{"formula": "zirconium palladium indium phosphide (Zr₂Pd₂InP)", "sg": "I4̄2d, #122", "case": "biaxial ε_∥ = +0.75%, (100) plane", "xc": "r2SCAN", "onset of strong absorption (10 per μm) [eV]": 1.335, "reflectance at 589 nm [%]": 50.05, "refractive index at 589 nm": 4.787, "extinction coefficient at 589 nm": 2.201, "refractive index at 193 nm": 1.897, "extinction coefficient at 193 nm": 2.353}
{"formula": "manganese palladium antimonide (MnPd₅Sb)", "sg": "P4/mmm, #123", "xc": "MACE-MPA-0 (machine-learned potential)", "remark": "without LO-TO splitting", "highest zone-center phonon [cm⁻¹]": 204}